Simulation summary

| Crystal | Space group | Case | Functional | Remark | Surface energy σ [J m-2] |
|---|---|---|---|---|---|
| TiMoCo(0 1 0) surface | Ima2 | film thickness 8.8 Å | PET-OMAD-S (machine-learned potential) | - | 2.69 |
| TaNbAsP(0 1 0) surface | Imm2 | film thickness 6.8 Å | MACE-MPA-0 (machine-learned potential) | - | 2.10 |
| WAlAs(1 1 0) surface | I4mm | film thickness 7.0 Å | PET-OMat-S (machine-learned potential) | - | 1.53 |
| PdIn2 | I4/mmm | (010) surface, 5.5 Å film | optB88-vdW | - | 0.75 |
| Sr2TiSnO6 | I4/m | (100) surface, 8.5 Å film | WC | doubtful: it includes the strain energy of another functional's geometry | 1.18 |
| ordered ZnSe0.5Te0.5(11-20) surface | R3m | film thickness 6.3 Å | SevenNet-l3i5 (machine-learned potential) | - | 0.27 |
| beta-mercuric sulfide(1 1 0) surface | F-43m | film thickness 12.5 Å | r2SCAN | - | 0.22 |
| WMoGe2 | P-3m1 | (10-10) surface, 8.2 Å film | MACE-MPA-0 (machine-learned potential) | - | 1.77 |
| CoPt(0 0 1) surface | Pmma | film thickness 18.2 Å | AM05 | doubtful: it includes the strain energy of another functional's geometry | 2.31 |
| ordered W0.25Mo0.75(0 1 0) surface | Cmmm | film thickness 8.9 Å | LDA | doubtful: it includes the strain energy of another functional's geometry | 3.31 |
| HfZrN2 | I41/amd | (001) surface, 6.8 Å film | PET-OMat-S (machine-learned potential) | - | 1.14 |
| CsCl-type LiPb(1 1 0) surface | - | film thickness 12.4 Å | revPBE | doubtful: it includes the strain energy of another functional's geometry | 0.33 |